* tetragonal SrTiO3 in I4/mcm, Mg on Ti's site next to interstitial H, charge 0, spin 1/2, about C1 symmetry, nucleus: O with 1 H at 1.82 Å, 1 Ti at 1.86 Å, 1 Mg at 2.07 Å and 3 Sr at 2.71 to 2.92 Å, 2.76 Å from the atom with the most spin: HSE06 (remark: this charge is never the stable one; some of the distortion may be the host's own) site-projected net spin of p character (PAW sphere) 0.044 electrons
* SiHCl$_{3}$* → SiHCl$_{2}$* + Cl* on the Si-terminated NiSi$_{2}$(111) surface with 7.8 CO/nm² preadsorbed, lateral cell area: 1.15 nm²: harmonic transition-state theory on rev-vdW-DF2 (remark: this method missed its lab check on clean surfaces' barriers; the surface itself rearranges; the layer rearranges into a lower form than its reference; the layer has a lower arrangement that the search missed; counts from the reactant's rearranged layer; the top may be too high, as its layer is in a higher form than the reactant's; the layer is metastable; the barrier may be too low, as DFT didn't follow the whole path) log10 k$_{f}$(200 °C) in s⁻¹ -9.7, log10 k$_{f}$(300 °C) in s⁻¹ -5.7, log10 k$_{f}$(400 °C) in s⁻¹ -2.9
* monoclinic ZrO2 in P21/c, Cl on O's site next to interstitial F, charge -1, spin 1/2, on the O site with 3 Zr at a mean 2.09 Å, about C1 symmetry, nucleus: Zr with 7 O at 2.05 to 2.28 Å, 5.63 Å from the atom with the most spin: DD-PBE0 on HSE06 geometries (remark: not checked against measurements) ⁹¹Zr quadrupole coupling constant C$_{Q}$ -23.6 MHz
* one Pd atom filling a single Ti vacancy 0.8 Å beneath the Si/Ti-terminated (210) facet of TiSi, axes labelled so that b < c < a: r2SCAN+rVV10 on rescaled rev-vdW-DF2 geometries (remark: the same calculation in rev-vdW-DF2 missed its lab check on pure metals) substitutional formation energy E$_{form}$ (Pd supplied by solid palladium, Ti removed to solid titanium) 0.99 eV, E$_{seg}$ (vs. equivalent site 5.1 Å deep, negative when this site is preferred) -0.94 eV
* gaseous Cu(dmap)2, name: bis(1-dimethylamino-2-propoxo)copper: G0W0@ωB97X-D3(BJ)//ωB97X-D3(BJ) (remark: not checked against measurements) E$_{B}$ of occupied level 13 (numbered from the HOMO, degenerate levels grouped) 10.9 eV, E$_{B}$ of occupied level 14 (numbered from the HOMO, degenerate levels grouped) 11.1 eV, E$_{B}$ of occupied level 15 (numbered from the HOMO, degenerate levels grouped) 11.3 eV, E$_{B}$ of occupied level 16 (numbered from the HOMO, degenerate levels grouped) 11.4 eV, E$_{B}$ of occupied level 17 (numbered from the HOMO, degenerate levels grouped) 11.8 eV, E$_{B}$ of occupied level 18 (numbered from the HOMO, degenerate levels grouped) 11.9 eV
* ZrSi2 in Cmcm, free-standing 1.91 nm thick (110) film, 32 atomic layers, both faces Si-terminated and cut 0.37 Å above the next Si layer: r2SCAN (remark: this method missed its lab check on elements' work functions) work function 4.99 eV
* B(OH)$_{2}$-OSi(OH)$_{3}$ + H$_{3}$PO$_{4}$ reaction in water (B–O cleavage, borosilicate glass cluster model), no additional explicit waters, 1 M etchant, associative pathway: ωB97M-V/SMD//B3LYP-D4 (remark: this method missed its lab check; the change with temperature is unreliable) Δ‡G at 80 °C (greatest increase from the reactants or any preceding local minimum) 62.0 kJ mol⁻¹, lg(k/s⁻¹) per bond from Eyring theory at 80 °C and c(etchant) = 1 mol/L 3.7, Δ‡G at 160 °C (greatest increase from the reactants or any preceding local minimum) 76.9 kJ mol⁻¹, lg(k/s⁻¹) per bond from Eyring theory at 160 °C and c(etchant) = 1 mol/L 3.7
* amorphous In-Ga-Zn oxide (In:Ga:Zn = 2:3:1), O atom (bonded to 1 In and 2 Ga; 3.92 Å from the defect) (the lower in coupling of 2 such) at interstitial H (charge -1; as a hydroxyl; nearest metals Zn at 2.3 Å, Ga at 2.5 Å, In at 2.7 Å, In at 3.0 Å and Ga at 3.1 Å): LAK on r2SCAN geometries (remark: such values missed their lab check; a learned potential made the glass; it may ionize in a larger cell; metals trap two of the electrons, and in HSE06 such forms are almost never as stable as charge +1; includes a lasting rearrangement of the glass) ¹⁷O quadrupolar coupling constant C_Q 3.81 MHz